DFT results

With DFT (PBEsol), we obtain for BeHg3SeTe3 in Amm2 a polycrystalline shear modulus in the Voigt-Reuss-Hill approximation of 17.48 GPa, a modulus of elasticity (Hill average) of 46.70 GPa, a ν_VRH of 0.336, a longitudinal sound speed in the polycrystalline material of 3.075 km/s, a polycrystalline shear wave velocity of 1.528 km/s and a Debye temperature (elastic) of 164.8 K. With LDA (VWN), we obtain for Al3Cu2Ir in P-3m1, no. 164 a density of states within about 0.2 eV of the Fermi energy of 0.268 states/eV per atom. Calculations on PdScSb2 in P4/nmm, no. 129 with SevenNet-l3i5 (machine-learned potential) yield a volume of 22.1 Å³ per atom. Calculations on Ni3Pd3Fe2 in Pmmm, no. 47 with DFT-LDA yield a volume of 12.0 Å³ per atom. With DFT (PBEsol), we obtain for Al2Fe3Mn in Cmmm, no. 65 (at 6 GPa) a net spin moment of 0.26 Bohr magnetons per atom. Calculations on Zr2HfGeS8 in C222, no. 21 with MS1 yield a ΔH_f of -1.12 eV per atom. Calculations on NbBiCa2O6 in C2/m, no. 12 (-1% uniaxial strain along [010]) with DD-r2SCANH yield a calculated smallest direct gap of 3.529 eV. Calculations on Zr4AsSe5 in C2/m, no. 12 (-2.4% biaxial strain in the (001) plane) with DFT-LDA yield a density of states within about 0.2 eV of the Fermi energy of 0.388 states/eV per atom. Calculations on Zn3Fe3Mn2 in Pmmm, no. 47 with MACE-MPA-0 (machine-learned potential) yield a polycrystalline shear modulus in the Voigt-Reuss-Hill approximation of 52.68 GPa, a modulus of elasticity (Hill average) of 138.1 GPa, a ν_VRH of 0.310, a longitudinal sound speed in the polycrystalline material of 5.003 km/s, a polycrystalline shear wave velocity of 2.623 km/s and a Debye temperature (elastic) of 373.1 K. With DFT (r2SCAN), we obtain for CoIr2Ti4 in R-3m, no. 166 a density of states within about 0.2 eV of the Fermi energy of 0.672 states/eV per atom, a DOS spin polarization near E_F of 33.55 % and a largest atomic spin magnetic moment of 1.452 μ_B. With MACE-MPA-0 (machine-learned potential), we obtain for LaCa2AsO6 in P2_1/c, no. 14 a volume of 13.4 Å³ per atom. Calculations on Pt6CrP in P4/mmm, no. 123 with DFT (r2SCAN) yield a density of states within about 0.2 eV of the Fermi energy of 0.945 states/eV per atom, a DOS spin polarization near E_F of 34.03 % and a largest atomic spin magnetic moment of 3.461 μ_B.